Computed values

formula	space group	system	theory	remark	result
LuSc₃Nb₄Si₄	No. 107	-	PBEsol	-	volume 18.4 Å³/atom
Mn₂Pt₉Sn	No. 123	neutral antisite Sn on the Mn sublattice (SnMn), 24 atoms/cell	r²SCAN	-	mean outward shift of the defect site's first shell of neighbours 0.029 Å; largest shift of a host atom 0.048 Å
MgZn₅O₆	No. 115	Al substituting for Zn (AlZn) (site 1 of 3), 1/20 substitution	r²SCAN	-	lattice constant a 3.229 Å; lattice constant c 13.58 Å; mean distance from the doped site to its 4 nearest neighbours 1.796 Å; change in volume per atom 0.013 %
Pt₄Pd₄Bi	No. 139	-	HISS	-	density of states within about 0.2 eV of the Fermi level 0.599 states/eV per atom
Zr₂NiIr₃	No. 166	-	PET-OMat-S (machine-learned potential)	doubtful: the cell and its end members may not have kept one structure	energy of mixing from ZrNi2 and ZrIr2 in the Fd-3m structure -56.76 meV/atom
BaPdN	No. 131	Cl substituting for N (ClN), 1/8 substitution	HSE06	doubtful: it includes the strain energy of another functional's geometry	substitution energy -1.83 eV
Mg₂Cd₂S₃Te	No. 156	-	PET-OMat-S (machine-learned potential)	-	elastic constant C44 15.26 GPa; Poisson's ratio (Hill average) 0.349; longitudinal speed of sound in a polycrystal 4.190 km/s; transverse speed of sound in a polycrystal 2.018 km/s; elastic Debye temperature 225.3 K
LaPdSi	No. 194	(11-20) surface plane, thickness t = 6.3 Å	MS-PBEl	doubtful: it includes the strain energy of another functional's geometry	surface energy 1.27 J/m2
Ti4FeZn	P4/mmm	(110) surface, 10.4 Å film	HISS	doubtful: it includes the strain energy of another functional's geometry	surface energy 2.48 J/m2
PtSe2	Pa-3	-	r²SCAN	-	bulk modulus 123 GPa
KMnF₄	No. 14	(010) surface plane, thickness t = 7.7 Å	HSE06	-	surface energy 0.27 J/m2
YOs₃B₂	No. 191	-	rev-vdW-DF2	-	density of states within about 0.4 eV of the Fermi level 0.600 states/eV per atom